Formula  Symmetry  Functional  Incompressibility [GPa]
SnGeSe4  P-42c  DFT-r2SCAN  24